Ba2TaSbO6 (R3) by r²SCAN -> mean atomic volume 16 Å3/atom
Na4Mg5Se5Cl4 (Pmn21) by PBEsol -> mean atomic volume 26 Å3/atom
NiGa (P6/mmm, no. 191) by r²SCAN, from the optical spectrum -> ħω_p (Drude) 5.60 eV
ZnAl2SiP4 (Pc, no. 7) by r²SCAN+rVV10 -> net magnetization 0.0 μB per atom